Cu3 In3 Sn2 [P4mm] | GGA-PBE | density of states within about 0.2 eV of the Fermi level 0.428 states/eV per atom
2H-metallic silver, +0.75% biaxial strain in the (11-20) plane | rVV10 | density of states within about 0.2 eV of the Fermi level 0.294 states/eV per atom | mean Fermi velocity 13.27 10⁵ m/s | energy relative to the unstrained cell 0.948 meV/atom | mean in-plane stress, positive in tension 1.047 GPa